trichromium silicide (Cr3Si) (Pm-3n) by revTPSS => net magnetization 0.00 μB per atom